* Cu2GeSeS2 (space group Imm2): Boltzmann equation in r2SCAN (remark: without scattering by electrons) ratio of the best direction's lattice thermal conductivity to the worst's at 300 K by the Boltzmann equation in r2SCAN 1.30, lattice thermal conductivity in its worst direction at 300 K by the Boltzmann equation in r2SCAN 4.31 W/(m K), mean lattice thermal conductivity in r2SCAN at 300 K 4.8 W/(m K)
* ordered AlSb0.125As0.875 (space group F-43m): Boltzmann equation in r2SCAN ratio of the best direction's lattice thermal conductivity to the worst's at 300 K by the Boltzmann equation in r2SCAN 1.00, lattice thermal conductivity in its worst direction at 300 K by the Boltzmann equation in r2SCAN 57.05 W/(m K), mean width of the phonons, as a share of their frequency, at 300 K by the Boltzmann equation in r2SCAN 0.28 %, mean lattice thermal conductivity at 300 K by the Boltzmann equation in r2SCAN 57.05 W/(m K)
* Y2CTe (space group P6_3/mmc): Boltzmann equation in r2SCAN (remark: without scattering by electrons; metallic, and in good metals electrons carry most of the heat; the lattice part leaves out scattering by electrons, so may be too high) ratio of the best direction's lattice thermal conductivity to the worst's at 300 K by the Boltzmann equation in r2SCAN 1.14, lattice thermal conductivity in its worst direction at 300 K by the Boltzmann equation in r2SCAN 5.31 W/(m K), mean lattice thermal conductivity at 300 K by the Boltzmann equation in r2SCAN 5.55 W/(m K)
* Sr3Fe2O5 (strontium iron oxide) (space group Immm): Boltzmann equation in r2SCAN (remark: without scattering by spins) ratio of the best direction's lattice thermal conductivity to the worst's at 300 K by the Boltzmann equation in r2SCAN 1.64, lattice thermal conductivity in its worst direction at 300 K by the Boltzmann equation in r2SCAN 3.85 W/(m K), mean lattice thermal conductivity in r2SCAN at 300 K 5 W/(m K)
* Ti2VO5 (titanium vanadium oxide) (space group C2/c): Boltzmann equation in r2SCAN (remark: without scattering by spins) ratio of the best direction's lattice thermal conductivity to the worst's at 300 K by the Boltzmann equation in r2SCAN 1.21, lattice thermal conductivity in its worst direction at 300 K by the Boltzmann equation in r2SCAN 8.72 W/(m K), mean lattice thermal conductivity in r2SCAN at 300 K 9.46 W/(m K)
* Y2SiTe (space group R-3m): Boltzmann equation in r2SCAN (remark: without scattering by electrons; metallic, and in good metals electrons carry most of the heat; the lattice part leaves out scattering by electrons, so may be too high) ratio of the best direction's lattice thermal conductivity to the worst's at 300 K by the Boltzmann equation in r2SCAN 1.07, lattice thermal conductivity in r2SCAN at 300 K in the worst direction 12.68 W/(m K), mean lattice thermal conductivity at 300 K by the Boltzmann equation in r2SCAN 12.97 W/(m K)
* Mg14CdZnO16 (magnesium cadmium zinc oxide) (space group P4/mmm): Boltzmann equation in r2SCAN ratio of the best direction's lattice thermal conductivity to the worst's at 300 K by the Boltzmann equation in r2SCAN 1.03, lattice thermal conductivity in its worst direction at 300 K by the Boltzmann equation in r2SCAN 15.58 W/(m K), mean width of the phonons, as a share of their frequency, at 300 K by the Boltzmann equation in r2SCAN 1.28 %, mean lattice thermal conductivity at 300 K by the Boltzmann equation in r2SCAN 15.71 W/(m K), mean lattice thermal conductivity in r2SCAN at 300 K in grains of 20 nm 5.14 W/(m K)
* auric oxide (space group Fdd2): Boltzmann equation in r2SCAN ratio of the best direction's lattice thermal conductivity to the worst's at 300 K by the Boltzmann equation in r2SCAN 2.67, lattice thermal conductivity in its worst direction at 300 K by the Boltzmann equation in r2SCAN 19.14 W/(m K), mean width of the phonons, as a share of their frequency, in r2SCAN at 300 K 0.6 %, mean lattice thermal conductivity at 300 K by the Boltzmann equation in r2SCAN 36.28 W/(m K)
* ordered In0.875Al0.125P (space group F-43m): Boltzmann equation in r2SCAN+rVV10 ratio of the best direction's lattice thermal conductivity to the worst's at 300 K by the Boltzmann equation in r2SCAN 1.00, lattice thermal conductivity in its worst direction at 300 K by the Boltzmann equation in r2SCAN 35.25 W/(m K), mean width of the phonons, as a share of their frequency, at 300 K by the Boltzmann equation in r2SCAN 0.40 %, mean lattice thermal conductivity at 300 K by the Boltzmann equation in r2SCAN 35.25 W/(m K)
* Mg2HgCdSe4 (magnesium mercury cadmium selenide) (space group I-42m): Boltzmann equation in r2SCAN+rVV10 ratio of the best direction's lattice thermal conductivity to the worst's at 300 K by the Boltzmann equation in r2SCAN 1.72, lattice thermal conductivity in its worst direction at 300 K by the Boltzmann equation in r2SCAN 1.28 W/(m K), mean width of the phonons, as a share of their frequency, in r2SCAN with dispersion forces at 300 K 2.5 %, mean lattice thermal conductivity at 300 K by the Boltzmann equation in r2SCAN 1.90 W/(m K)
* ordered ZnTe0.8S0.2 (space group Imm2): Boltzmann equation in r2SCAN+rVV10 ratio of the best direction's lattice thermal conductivity to the worst's at 300 K by the Boltzmann equation in r2SCAN 1.28, lattice thermal conductivity in its worst direction at 300 K by the Boltzmann equation in r2SCAN 7.91 W/(m K), mean width of the phonons, as a share of their frequency, in r2SCAN with dispersion forces at 300 K 1.3 %, mean lattice thermal conductivity at 300 K by the Boltzmann equation in r2SCAN 9.02 W/(m K)
* Li2HfP2 (lithium hafnium phosphide) (space group P-3m1): Boltzmann equation in r2SCAN+rVV10 (remark: without scattering by electrons) ratio of the best direction's lattice thermal conductivity to the worst's at 300 K by the Boltzmann equation in r2SCAN 1.77, lattice thermal conductivity in its worst direction at 300 K by the Boltzmann equation in r2SCAN 5.46 W/(m K), mean lattice thermal conductivity in r2SCAN with dispersion forces at 300 K 8.25 W/(m K)
* Cu3SbTe4 (space group I-42m): Boltzmann equation in r2SCAN (remark: without scattering by electrons; metallic, and in good metals electrons carry most of the heat; the lattice part leaves out scattering by electrons, so may be too high) ratio of the best direction's lattice thermal conductivity to the worst's at 300 K by the Boltzmann equation in r2SCAN 1.24, lattice thermal conductivity in its worst direction at 300 K by the Boltzmann equation in r2SCAN 5.13 W/(m K), mean lattice thermal conductivity at 300 K by the Boltzmann equation in r2SCAN 5.93 W/(m K) [experiment: Cu3SbTe4 (phase not stated): thermal conductivity = 5 W/(m K) (300 K)]
* orthorhombic chromium orthovanadate: Boltzmann equation in r2SCAN (remark: without scattering by spins) ratio of the best direction's lattice thermal conductivity to the worst's at 300 K by the Boltzmann equation in r2SCAN 1.08, lattice thermal conductivity in its worst direction at 300 K by the Boltzmann equation in r2SCAN 26.15 W/(m K), mean lattice thermal conductivity in r2SCAN at 300 K 27.5 W/(m K)
* LiNb2O5 (lithium niobium oxide) (space group Cmcm): Boltzmann equation in r2SCAN (remark: without scattering by electrons) ratio of the best direction's lattice thermal conductivity to the worst's at 300 K by the Boltzmann equation in r2SCAN 1.53, lattice thermal conductivity in r2SCAN at 300 K in the worst direction 5.78 W/(m K), mean lattice thermal conductivity at 300 K by the Boltzmann equation in r2SCAN 6.90 W/(m K)
* InAgGeSe4 (space group I-4): Boltzmann equation in r2SCAN ratio of the best direction's lattice thermal conductivity to the worst's at 300 K by the Boltzmann equation in r2SCAN 1.05, lattice thermal conductivity in its worst direction at 300 K by the Boltzmann equation in r2SCAN 2.07 W/(m K), mean width of the phonons, as a share of their frequency, in r2SCAN at 300 K 2.2 %, mean lattice thermal conductivity at 300 K by the Boltzmann equation in r2SCAN 2.15 W/(m K)